Simulation summary

At the r2SCAN+rVV10 level, NbSi4Ti in P21/m shows a computed Eg of 0.00 eV.